compound  symmetry  system  method  remark  result
NiAg  Pmma, no. 51  in the ferromagnetic phase  HSE06  -  density of states within about 0.4 eV of the Fermi level 0.266 states/eV per atom; spin polarisation near the Fermi level -20.16 %; largest spin moment on one atom 0.953 μB
Ag2CO3 (disilver carbonate)  P2_1/m, no. 11  uniaxial strain ∥ [001]: +2%  HSE06  -  calculated smallest direct gap 2.849 eV
Y5ScFe2O2  Amm2  -  PBEsol  doubtful  volume 18 Å³ per atom
Bi3ScS3Te3  Pm, no. 6  -  r2SCAN+rVV10  -  mean distance from the Sc site to its 6 nearest neighbours 2.726 Å
Ga4Al3P4As3  Imm2, no. 44  -  HSE06  -  calculated smallest direct gap 1.834 eV; hole mass (harmonic mean over directions) 0.284 m_e
ZrMnPt2  Pmmm, no. 47  -  r2SCAN  not the ground state  magnetic moment 0.0 μB per atom
TiCo2Al5  P2/m, no. 10  -  HSE06  -  bulk modulus 137 GPa
AgGa4AlSe8  P-42m, no. 111  -  PBEsol  -  elastic constant C13 26.00 GPa; elastic constant C33 48.42 GPa; elastic constant C44 20.64 GPa; Poisson's ratio (Hill average) 0.282; longitudinal speed of sound in a polycrystal 3.578 km/s; transverse speed of sound in a polycrystal 1.972 km/s